First-principles data

the zinc hafnium osmium oxide Zn16Hf7OsO32 (C2/m, monoclinic) was studied in r2SCANh, where its theoretical band gap equals 1.98 eV. C2O4Zn (P2_1/c, monoclinic) was studied in hybrid DFT (HSE06), where its theoretical band gap equals 5.14 eV. ZnAl2GeN4 (I-42m) was studied in hybrid DFT (HSE06), where its theoretical band gap equals 4.27 eV. KSbCl4 (P2/c) was studied in DD-r2SCANH with spin-orbit coupling, where its theoretical band gap equals 5.15 eV. Ba2InSbTe5 (Pnma, orthorhombic) was studied in hybrid DFT (HSE06), where its theoretical band gap equals 1.68 eV. Within hybrid DFT (HSE06), HgI2O2Pb2 (C2/m, monoclinic) is found to have a theoretical band gap of 2.66 eV. the barium tantalum vanadium oxide Ba7Ta16VO48 (P-31m, trigonal) was studied in r2SCANh, where its theoretical band gap equals 3.80 eV. F8Sb2Zn (C2/m, monoclinic) was studied in hybrid DFT (HSE06), where its theoretical band gap equals 5.77 eV. Al15Mg24N32Sb (P1, triclinic) was studied in DD-r2SCANH with spin-orbit coupling, where its theoretical band gap equals 3.14 eV. the indium oxide In2O3 (Pnma, orthorhombic) was studied in hybrid DFT (HSE06), where its theoretical band gap equals 1.71 eV. Experimentally, In2O3 (cubic, Ia-3) has a band gap of 2.8 eV (direct). Within G0W0 with spin-orbit coupling, ScSb15O24 (Pm) is found to have a theoretical band gap of 3.93 eV. the iron cobalt germanide Fe12CoGe3 (Pm-3m, cubic) was studied in DFT (r2SCAN), where its theoretical band gap equals 0.00 eV. Cu5Ge2 (Cmcm) was studied in DFT (r2SCAN), where its theoretical band gap equals 0.00 eV. B3Ca4LiN6 (Im-3m, cubic) was studied in hybrid DFT (HSE06), where its theoretical band gap equals 3.35 eV. Ba3Bi2O9Te (P-3c1, trigonal) was studied in DFT (r2SCAN), where its theoretical band gap equals 2.62 eV. Within hybrid DFT (HSE06), Cu16ReS32Sn7Zn8 (I-4, tetragonal) is found to have a theoretical band gap of 0.95 eV. Within HSEsol, Ga16MnPb7Se16Te16 (C2, monoclinic) is found to have a theoretical band gap of 1.87 eV. Within r2SCAN+rVV10, the tantalum molybdenum rhenium sulfide TaMoReS6 (P1, triclinic) is found to have a theoretical band gap of 0.75 eV. zinc-blende AsGa was studied in DD-RSH-CAM with spin-orbit coupling, where its theoretical band gap equals 1.49 eV. In the lab, AsGa (F-43m) shows a band gap of 1.4 eV (cubic, 298 K). the thulium telluride Tm2Te5 (Cmcm, orthorhombic) was studied in r2SCAN+rVV10 (remark: 4f levels left out), where its theoretical band gap equals 0.00 eV. S2Sc4Te (Cmcm, orthorhombic) was studied in DFT (r2SCAN), where its theoretical band gap equals 0.00 eV. Within DD-RSH-CAM with spin-orbit coupling, the thallium tin oxide Tl2SnO3 (Pnma, orthorhombic) is found to have a theoretical band gap of 1.90 eV. Within DD-r2SCANH with spin-orbit coupling, the lead zirconium oxide PbZrO3 (Amm2, orthorhombic) is found to have a theoretical band gap of 3.97 eV. Within hybrid DFT (HSE06), the mercury gallium telluride HgGa2Te2 (R-3m, rhombohedral) is found to have a theoretical band gap of 0.79 eV.